Computed values

r²SCAN+rVV10//rev-vdW-DF2 predicts that the elementary step SiFCH3* + * → SiCH3* + F* on Ru(0001) (remark: not checked against measurements) has a ΔE_rxn (species adsorbed separately) of 0.43 eV.
HSE06-D3(BJ)//r²SCAN+rVV10 predicts that the reaction O-H* + HfCpCl3 → O-HfCl3* + CpH (HfCpCl3 = trichloro(cyclopentadienyl)hafnium) on amorphous HfO2 film surface with an areal OH density of 6.7/nm² (1.19 nm² periodic slab model) (remark: r2SCAN+rVV10 missed its lab check on barriers; one patch of a glass that a learned potential made) has an energy barrier with respect to the adsorbed state of 1.25 eV and a ΔE‡ relative to the separated reactants of -1.31 eV.
RPBE-D3//r²SCAN+rVV10 gives 1,2,4-triazole adsorbed on amorphous SiO2 with 4.1 F per nm² (associative (non-dissociative) adsorption at 0.69 nm⁻²) (remark: not checked against measurements; one small patch, and a learned potential made the glass; the surface is metastable, as it has a lower form) a binding energy to the surface (negative if bound) of -0.44 eV.
ωB97X-D3(BJ) predicts that gaseous TiHCl (name: chlorohydridotitanium) has a ZPVE of 0.145 eV.
DFT (r2SCAN) predicts that an O atom (bonded to 2 In, 1 Ga and 1 Zn; 2.99 Å from the defect) at an O vacancy (charge 0; the missing O was bonded to 3 In and 1 Zn; nearest metals Zn at 1.6 Å, In at 2.0 Å, In at 2.3 Å, In at 2.5 Å and Zn at 3.0 Å) in am-InGaZnO4 (remark: not checked against measurements; a learned potential made the glass; with the core hole its sign may differ) has an initial-state O 1s core-level binding energy shift relative to the O average in the defect-free film of 0.13 eV and an initial-state O 1s core-level shift (CLS) from the same atom's binding energy in the pristine structure of 0.06 eV.
r²SCAN+rVV10 predicts that the reaction B-O + H2O → B-OH + H-O of one molecule with one B-O bond in B-doped silica glass with B/Si = 4/15 (simulated as Si30B8O72) (at one 1.37 Å bond picked for a low product, with the attacked B bonded to 3 O, and the leaving O to 2 B at an angle of 130° to the bond, in the product) (remark: the glass is a bond-switching model) has a Bader charge on the attacked B atom of 2.42 e, a leaving O Bader charge of -1.46 e, an AIM charge on the oxygen atom from the reactant molecule of -1.43 e and an atoms-in-molecules (AIM) net charge of the transferred hydrogen of 0.66 e.
HSE06 (relaxed in HSE06) gives F on O's site in amorphous Ga-Zn oxide (Ga:Zn = 1:1) (at an O site originally bonded to Ga at 1.83 Å, Ga at 1.88 Å, Zn at 1.99 Å, Fermi level at the conduction band minimum, against ½F2 and ½O2) (remark: a learned potential made the glass; not checked against measurements; one site in one model) a formation energy of the defect in the +1 charge state of 0.35 eV.
B2GP-PLYP-D3(BJ)//ωB97X-D3(BJ) gives the gas-phase dissociative electron attachment e⁻ + CF2=CFCH=CH2 → CF2CFCHCH⁻ + H (parent molecule: 1,1,2-trifluoro-1,3-butadiene) (remark: not checked against measurements) a thermochemical threshold at 0 K of 3.37 eV.
DFT (r2SCAN) predicts that an O vacancy holding one H in amorphous Ga2O3 (charge 0, with H bonded to Ga at 1.69 Å, Ga at 1.72 Å, and 2.54 Å from the nearest O) (remark: a learned potential made the glass) has a Bader atomic charge of H of -0.43 e.
RPBE at r²SCAN's lattice predicts that an interstitial H atom paired with substitutional C in Si (charge -1, C3v symmetry, local vibrational mode: the 3rd highest of 4, 2-fold degenerate) has a harmonic frequency calculated in the 64-atom host supercell with one k-point of 663 cm⁻¹.
harmonic transition-state theory on RPBE//rev-vdW-DF2 predicts that H transfer from adsorbed CH3CH(CH)NCHCH to the Ni/Si-terminated NiSi(010) surface (unit cell with b < a < c) to give CH3C(CH)NCHCH* and H* has a base-10 logarithm of the forward reaction rate constant in s⁻¹ at 200 °C of 4.5, a base-10 logarithm of the forward reaction rate constant in s⁻¹ at 300 °C of 6.0, a base-10 logarithm of the forward reaction rate constant in s⁻¹ at 400 °C of 7.1 and a log10 of the reverse rate constant in s⁻¹ at 300 °C, per site at unit coverages of 1.7.
r²SCAN+rVV10 gives the reaction N2(g) → N2* (addition to dangling bonds; one N atom bonds to each site) at an atom of a step's edge and the lower terrace's nearest (bare Si and bare C) on 4H-polytype SiC, (000-1) surface with bilayer steps, remaining dangling bonds terminated by H (2.62 nm² simulation cell) (remark: this method missed its lab check on barriers; a barrierless path may exist) an activation energy with respect to the adsorbed reactant of 0.29 eV, a ΔE_TS with reactants at infinite separation as reference of -0.01 eV, a backward reaction barrier of 0.65 eV and an overall energy barrier (largest rise from any state to a later one) of 0.29 eV.
DFT (r2SCAN) predicts that the bcc Mo(110) / L12 Al3Li(111) junction (bottom-to-top order, commensurate at 12:3 surface unit cells, ≤2.5% strain, close-packed directions aligned) (remark: an idealized interface) has an interlayer spacing between the lower Mo and the upper Al3Li of 2.18 Å, a shortest cross-interface Mo-Li distance, bottom Mo to top Al3Li of 2.69 Å and a shortest cross-interface Mo-Al distance, bottom Mo to top Al3Li of 2.61 Å.
r²SCAN-D4//ωB97X-D3(BJ) predicts that the gas-phase dissociative ionization e⁻ + Cu(thd) → Cu + thd⁺ (rearranged) + 2 e⁻ (thd: 2,2,6,6-tetramethyl-3,5-heptanedionato) (remark: not checked against measurements) has a thermochemical threshold at 0 K of 9.58 eV.
HSE06 on r²SCAN geometries gives an In atom (neighbours O at 2.06, 2.09, 2.11 and 2.32 Å; nearest metal Ga at 3.13 Å; 1.92 Å from the defect) with the most spin in its sphere at an O vacancy (charge +1; the missing O was bonded to 4 In; nearest metals In at 1.9 Å, In at 2.3 Å, In at 2.5 Å, In at 2.7 Å and In at 3.6 Å) in a-InGaZnO (In:Ga:Zn = 2:1:1) (remark: a learned potential made the glass; this form is never the stable one in HSE06) a s-like net spin within the atom's PAW radius of 0.089 electrons, a p component of the local spin magnetization in the PAW sphere of 0.074 electrons and a l = 2 spin population in the atom's PAW augmentation sphere of 0.007 electrons.
r²SCAN-D4//ωB97X-D3(BJ) gives the gas-phase dissociation BHMeCl → BHCl + CH3 (remark: not checked against measurements) a bond dissociation energy (BDE) at 0 K of 4.18 eV.
vdW-DF2 gives SiHCl3 adsorbed on bare Cu(111) (coverage 1.14 per nm², intact) (remark: the same calculation in r2SCAN+rVV10 missed its lab check; at best metastable, as a reacted form is lower in r2SCAN+rVV10) a binding energy to the surface (negative if bound) of -0.35 eV.
DFT (r2SCAN) predicts that layered hexagonal (held flat) AlN with Sc on 50% of the cation sites, with the dopants filling adjacent basal planes in turn (stress-free, Al24Sc24N48 cell) (remark: the same calculation in HSE06 missed its lab check) has a theoretical energy band gap (counting any defect levels) of 2.25 eV.
r²SCAN+rVV10 gives the etch step (*Ge)2(*GeH)GeH + HF(g) + H2O(g) → (*Ge)2(*GeH)GeF + H2(g) + H2O(g) (HF replacing H, with H2O as the proton's relay) on Ge(100)-(2×1), with one H on each dimer atom (1.28 nm² cell) a μ_⊥(TS) − μ_⊥(initial surface) per cell, positive toward the vacuum of 0.03 e Å, a transition-state Hirshfeld charge of the reacting germanium atom of 0.17 e, a transition-state Hirshfeld charge of the reacting fluorine atom of -0.25 e, a transition-state Hirshfeld charge of the reacting oxygen atom of -0.18 e and a shift in the out-of-plane dipole per cell relative to the pre-step surface (positive toward vacuum, after reaction and loss of any volatile product) of -0.22 e Å.
rev-vdW-DF2 predicts that Ni(CH3C(O)CC(CH3)O) adsorbed on Al/Ni-terminated NiAl(110) (remark: this method missed its lab check) has a formation energy referenced to solid Ni and gas-phase CH4, H2O and H2 of 4.99 eV.
r²SCAN ΔSCF gives a Zn atom (neighbours O at 1.95, 1.96, 2.04 and 2.17 Å; nearest metal Zn at 2.84 Å; 1.99 Å from the defect) at an O vacancy (charge +2; the missing O was bonded to 1 In, 1 Ga and 1 Zn; nearest metals Zn at 2.0 Å, Ga at 2.5 Å, In at 2.5 Å, Zn at 3.2 Å and Ga at 3.6 Å) in a-InGaZnO (In:Ga:Zn = 4:2:3) (remark: not checked against measurements; a learned potential made the glass; without the cell's charged background, about 0.2 eV higher per unit of positive charge) a Zn 2p chemical shift in binding energy, referenced to the average of all Zn sites in the defect-free film of 1.10 eV.
HSE06-D3(BJ)//r²SCAN+rVV10 gives the reaction La* + NH3(g) → La(NH3)* at a top La atom (originally bonded to 9 F) on (0001) facet of LaF3 (in-plane supercell area: 1.33 nm2) (remark: not checked against measurements) a ligand-uptake reaction energy of -0.91 eV.
r²SCAN with semicore states gives an O atom (bonded to 2 Ga and 1 Zn at 1.84 to 1.93 Å) in non-crystalline Ga-Zn oxide of metal composition Ga:Zn = 5:1 (quenched, defect-free, sample ID 1) (remark: such values missed their lab check; a learned potential made the glass) a ¹⁷O NMR quadrupolar coupling parameter C_Q of 5.26 MHz.
transition-state theory with Eckart tunneling on r²SCAN-D4//ωB97X-D3(BJ) gives the gas-phase oxidative addition of HI to Co(CO)3 to form CoHI(CO)3 (remark: the same calculation in ωB97M-V missed its lab check on rates; overstated, as the saddle lies below the reactants; may be far slower at low pressure) a log₁₀ of the second-order rate constant (cm³ molecule⁻¹ s⁻¹) in the infinite-pressure limit at 100 °C of -9.6, a log₁₀ of the second-order rate constant (cm³ molecule⁻¹ s⁻¹) in the infinite-pressure limit at 200 °C of -9.7, a log₁₀ of the second-order rate constant (cm³ molecule⁻¹ s⁻¹) in the infinite-pressure limit at 300 °C of -10.0 and a log₁₀ of the second-order rate constant (cm³ molecule⁻¹ s⁻¹) in the infinite-pressure limit at 400 °C of -10.3.